interstitial Na in amorphous Zn2SiO4, charge state +1, averaged over cells; DD-PBE0 on r²SCAN geometries (remark: not checked against measurements; a learned potential made the glass; may be too low, as a lower state was found); diffusion barrier for 10 Å of travel starting at the global-minimum site: 1.98 eV
an extra Al atom in hydrogenated amorphous silicon carbide (SiC:H) with 42% H, charge +1, mean over cells; r²SCAN+rVV10 on r²SCAN geometries (remark: not checked against measurements; the glass is a bond-switching model; a lower path may be missing); diffusion barrier for 10 Å of travel starting at the global-minimum site: 3.01 eV
interstitial Ga in amorphous Si4O5N2, charge state 0, averaged over cells; HSE06 on r²SCAN geometries (remark: not checked against measurements; a learned potential made the glass; charge or spin leaves the guest in some cells; a lower path may be missing; an electronic state is unsure); diffusion barrier for 10 Å of travel starting at the global-minimum site: 3.06 eV
an extra In atom in amorphous sp²-bonded BN, charge +1, mean over cells; PBEsol on r²SCAN geometries (remark: not checked against measurements; the glass is a bond-switching model); diffusion barrier for 10 Å of travel starting at the global-minimum site: 3.36 eV
extra Al atom in amorphous sp²-bonded BN, charge state +1, averaged over cells; HSE06 on r²SCAN geometries (remark: not checked against measurements; the glass is a bond-switching model; an electronic state is unsure; may be too low, as a lower state was found; a lower path may be missing); diffusion barrier for 10 Å of travel starting at the global-minimum site: 5.16 eV
extra Sn atom in amorphous sp²-bonded BN, charge state +1, averaged over cells; PBEsol on r²SCAN geometries (remark: not checked against measurements; the glass is a bond-switching model; a lower path may be missing; may be too low, as a lower state was found; charge or spin leaves the guest in some cells); diffusion barrier for 10 Å of travel starting at the global-minimum site: 2.96 eV
interstitial Bi in amorphous SiO2, charge state 0, averaged over cells; HSE06 on r²SCAN geometries (remark: not checked against measurements; a learned potential made the glass; charge or spin leaves the guest in some cells); diffusion barrier for 10 Å of travel starting at the global-minimum site: 2.23 eV
Al_i in a-SiCN:H ([H] = 39 at.%), charge state +1, averaged over cells; DD-PBE0 on r²SCAN geometries (remark: not checked against measurements; the glass is a bond-switching model; a lower path may be missing); diffusion barrier for 10 Å of travel starting at the global-minimum site: 3.53 eV
interstitially incorporated In in H-containing amorphous SiOCN (11% H), charge state +1, averaged over cells; r²SCAN+rVV10 on r²SCAN geometries (remark: not checked against measurements; the glass is a bond-switching model); diffusion barrier for 10 Å of travel starting at the global-minimum site: 1.27 eV
Na_i in a-SiCN:H ([H] = 39 at.%), charge state 0, averaged over cells; DD-PBE0 on r²SCAN geometries (remark: not checked against measurements; the glass is a bond-switching model; charge or spin leaves the guest in some cells); diffusion barrier for 10 Å of travel starting at the global-minimum site: 0.91 eV
interstitial Cu in p-OSG (SiCOH), CH3/Si = 2/3, charge state +1, averaged over cells; r²SCAN (remark: not checked against measurements; the glass is a bond-switching model); diffusion barrier for 10 Å of travel starting at the global-minimum site: 0.88 eV
an extra Cu atom in phosphosilicate glass with one P to eight Si, charge 0, mean over cells; HSE06 on r²SCAN geometries (remark: not checked against measurements; the glass is a bond-switching model); diffusion barrier for 10 Å of travel starting at the global-minimum site: 1.14 eV